DFT results

model 2 of the a-SiO2/a-InGaZnO4 interface with a nearby O vacancy and added N (0.4 Å into the amorphous SiO2 from interface 1) was studied in HSE (remark: one site in one model; this method missed its lab check), where its thermodynamic charge-state transition energy (+1/0) measured from the valence band top of amorphous InGaZnO4 equals 1.20 eV and its thermodynamic charge-state transition energy (0/-1) measured from the valence band top of amorphous InGaZnO4 equals 1.37 eV.
complex of one oxygen vacancy and 2 hydrogen atoms near the a-Al2O3/a-InGaZnO4 interface (0.7 Å into the amorphous InGaZnO4 from interface 2) was studied in r²SCAN (remark: one site in one model; one charge is only metastable; the glass itself may hold the carrier; the same calculation in HSE06 missed its lab check), where its thermodynamic charge-state transition energy (+2/0) measured from the valence band top of amorphous InGaZnO4 equals 2.43 eV.